First-principles data

wurtzite ZnO in #186, ruthenium-for-zinc substitution (Ru_Zn), charge +1, spin 5/2, about C3v symmetry, nucleus: O with 4 Zn at 1.97 to 2.01 Å, 3.19 Å from the atom with the most spin / HSE06 / ¹⁷O HFC principal value A_ii (lowest in magnitude): -0.08 MHz / oxygen-17 hyperfine interaction tensor eigenvalue with the middle absolute value: -0.08 MHz / principal component of A(¹⁷O) with the largest absolute value: -1.29 MHz / core contribution to the ¹⁷O Fermi contact term: 0.06 MHz
MgO in Fm-3m, vacancy of O next to a vacancy of O, charge +1, spin 1/2, about D2h symmetry, nucleus: O with 6 Mg at 2.09 to 2.13 Å, 2.09 Å from the atom with the most spin, mean of 8 alike / HSE06 / ¹⁷O HFC principal value A_ii (lowest in magnitude): -6.93 MHz / oxygen-17 hyperfine interaction tensor eigenvalue with the middle absolute value: -6.96 MHz / principal component of A(¹⁷O) with the largest absolute value: -13.6 MHz / core contribution to the ¹⁷O Fermi contact term: 1.63 MHz
corundum (Al2O3), pair made of the aluminum vacancy and a carbon-for-aluminum substitution (V_Al–C_Al), charge +1, spin 3/2, about C1 symmetry, nucleus: O with 3 Al at 1.87 to 1.98 Å, with the most spin / HSE06 (remark: a state with opposed spins is lower; the ground state is unsure) / ¹⁷O HFC principal value A_ii (lowest in magnitude): 23.0 MHz / oxygen-17 hyperfine interaction tensor eigenvalue with the middle absolute value: 23.1 MHz / principal component of A(¹⁷O) with the largest absolute value: -98.8 MHz / core contribution to the ¹⁷O Fermi contact term: 34.1 MHz
ferroelectric orthorhombic HfO2, aluminum-for-hafnium substitution (Al_Hf), charge +1, spin 1, about C1 symmetry, nucleus: O with 3 Hf at 2.02 to 2.20 Å, 2.65 Å from the atom with the most spin / HSE06 (remark: a lower, rearranged state exists; the electron may be partly the host's own) / ¹⁷O HFC principal value A_ii (lowest in magnitude): 0.29 MHz / oxygen-17 hyperfine interaction tensor eigenvalue with the middle absolute value: 0.64 MHz / principal component of A(¹⁷O) with the largest absolute value: -14.2 MHz / core contribution to the ¹⁷O Fermi contact term: 4.11 MHz
tetragonal TiSrO3, aluminum-for-titanium substitution (Al_Ti), charge +1, spin 1, about C1 symmetry, nucleus: O with 1 Al at 1.87 Å, 1 Ti at 2.04 Å and 4 Sr at 2.76 to 2.81 Å, 2.58 Å from the atom with the most spin / HSE06 (remark: some of the distortion may be the host's own) / ¹⁷O HFC principal value A_ii (lowest in magnitude): 3.55 MHz / oxygen-17 hyperfine interaction tensor eigenvalue with the middle absolute value: -21.3 MHz / principal component of A(¹⁷O) with the largest absolute value: -27.3 MHz / core contribution to the ¹⁷O Fermi contact term: 15.8 MHz
alpha-quartz SiO2 in #154, pair made of a germanium-for-silicon substitution and a carbon-for-silicon substitution (Ge_Si–C_Si), charge -1, spin 1/2, about C1 symmetry, nucleus: O with 1 Si at 1.58 Å and 1 Ge at 1.80 Å, 1.8 Å from the atom with the most spin / HSE06 (remark: this charge is never the stable one) / ¹⁷O HFC principal value A_ii (lowest in magnitude): -61.7 MHz / oxygen-17 hyperfine interaction tensor eigenvalue with the middle absolute value: -61.9 MHz / principal component of A(¹⁷O) with the largest absolute value: -74.0 MHz / core contribution to the ¹⁷O Fermi contact term: 1.62 MHz
ZnGaInO4 in #10, pair made of a nitrogen-for-oxygen substitution and an aluminum-for-zinc substitution (N_O–Al_Zn), Ga and Zn ordered in rows, charge +1, spin 1/2, on the O site with 2 Ga and 2 Zn at a mean 2.03 Å, about Cs symmetry, nucleus: O with 1 Al at 1.84 Å and 3 In at 2.22 to 2.23 Å, 2.7 Å from the atom with the most spin / HSE06 / ¹⁷O HFC principal value A_ii (lowest in magnitude): -3.99 MHz / oxygen-17 hyperfine interaction tensor eigenvalue with the middle absolute value: -4.05 MHz / principal component of A(¹⁷O) with the largest absolute value: -22.6 MHz / core contribution to the ¹⁷O Fermi contact term: 4.97 MHz
zircon-type HfSiO4, silicon-on-hafnium antisite defect (Si_Hf), charge -1, spin 1/2, about C1 symmetry, nucleus: O with 2 Si at 1.66 to 1.74 Å and 1 Hf at 2.29 Å, 1.74 Å from the atom with the most spin / HSE06 / ¹⁷O HFC principal value A_ii (lowest in magnitude): -58.4 MHz / oxygen-17 hyperfine interaction tensor eigenvalue with the middle absolute value: -59.0 MHz / principal component of A(¹⁷O) with the largest absolute value: -82.1 MHz / core contribution to the ¹⁷O Fermi contact term: 5.05 MHz